Calculated properties

Boltzmann equation in PET-MAD, on a structure that the potential relaxed and DFT didn't run on orthorhombic GaGe2Si4As (space group Pmm2), temperature: 300 finished: MLIP-BTE fraction of phonon thermal conductivity arising from intermode tunneling at room temperature = 0.13 %, four-phonon scattering fraction for heat-carrying phonons at room temperature (BTE, MLIP) = 8.3 %, thermal-conductivity-weighted median phonon mean free path at room temperature from the BTE with a machine-learning interatomic potential = 390.3 nm, lattice thermal conductivity along the a axis at room temperature from the Boltzmann transport equation with a machine learning interatomic potential = 57.14 W/(m·K), lattice thermal conductivity along the b axis at room temperature from the Boltzmann transport equation with a machine-learning potential = 55.39 W/(m·K), lattice thermal conductivity along [001] at room temperature obtained by solving the BTE with MLIP force constants = 37.17 W/(m·K)